Simulation summary

With MACE-MPA-0 (machine-learned potential), we obtain for GeRh2Zn [No. 225] a formation enthalpy of -0.5 eV atom⁻¹.
Calculations on C2SiTi [No. 160] with DFT-PBEsol yield a formation enthalpy of -0.1 eV atom⁻¹.